Tl2In2V2O7 (P-3m1) / PBE+U / magnetic moment per atom 0.00 Bohr magnetons per atom
FeCo2Pd (P4mm) / GGA-PBEsol / magnetic moment per atom 1.64 Bohr magnetons per atom
Pb2MnN2 (I4/mmm) / r2SCAN+rVV10 / magnetic moment per atom 0.62 Bohr magnetons per atom
TiMnO3F2 (P2_1/m) / PBE+U / magnetic moment per atom 0.43 Bohr magnetons per atom
AsMnO3 (I4mm), using the SbMnO3 cell parameters / rev-vdW-DF2 / magnetic moment per atom 0.19 Bohr magnetons per atom
FeCoCuPb (F-43m) / WC / magnetic moment per atom 1.01 Bohr magnetons per atom
Ru5Co (P-6m2) / GGA-PBEsol (remark: doubtful) / magnetic moment per atom 0.19 Bohr magnetons per atom
Ni (Fm-3m), under biaxial strain of -1% in the (111) plane / r2SCAN meta-GGA / magnetic moment per atom 0.71 Bohr magnetons per atom; vs experiment: unstrained Ni (Fm-3m): saturation moment per atom = 0.616 μB (extrapolated to 0 K)
HfWCoSi2 (I-4m2), under biaxial strain of +3% in the (001) plane / r2SCAN+rVV10 / magnetic moment per atom 0.44 Bohr magnetons per atom
ScVI6 (P-31m) / vdW-DF-cx / magnetic moment per atom 0.25 Bohr magnetons per atom
NiO, 2D slab / GGA-PBEsol / magnetic moment per atom 0.54 Bohr magnetons per atom
FeCo2Pt3Ni2 (P4mm) / r2SCAN meta-GGA / magnetic moment per atom 1.18 Bohr magnetons per atom